First-principles data

compound, case, functional, d_min(Mg-Al) [Å], expansion normal to the boundary relative to the clean boundary [Å]
Mg at the Σ19 (331)[1-10] symmetric-tilt GB of fcc Al, "on Al sites, solute coverage 2.88 atoms/nm²", r²SCAN, 2.82, 0.14